Simulation summary

| crystal | system | functional | remark | result |
|---|---|---|---|---|
| 180° wall between polar domains on the (11-20) plane of wurtzite MgS | the armchair inversion boundary | LDA on r2SCAN+rVV10 geometries | not checked against measurements | wall energy 104.3 mJ/m²; barrier for the whole wall to move one step 99.5 mJ/m² |
| clean Si(100)-p(2×2) with buckled dimers | C atom (bonded to 2 O and C, and to Si of the surface) of intact adsorbed acetic acid, coverage 0.85 per nm² | HSE06 ΔSCF on r2SCAN+rVV10 geometries | - | core-level C 1s binding energy (from the vacuum level of the adsorbate-free surface, calibrated to one measured line) 291.72 eV |
| dissociative attachment process e + C$_{2}$F$_{3}$Br → F + CF$_{2}$CBr⁻ in the gas phase | parent molecule: bromotrifluoroethylene | PBE0-D3(BJ)//ωB97X-D3(BJ) | not checked against measurements | thermochemical threshold energy at 0 K 2.56 eV |
| organosilicate glass (SiCOH) with two methyl groups to three Si (modelled as Si27C18O45H54) | reaction Si-CH3 + CH3OH → Si-OCH3 + CH4 of one molecule with one Si-CH3 bond, at one 1.83 Å bond picked for a low transition state, with the attacked Si bonded to 3 O and 1 C, and the leaving C to 3 H and 1 Si at angles of 111°, 111° and 111° to the bond, before the molecule comes | r2SCAN+rVV10 | the glass is a bond-switching model | Bader charge of the attacked Si 3.15 e; Bader charge of the leaving C -0.69 e |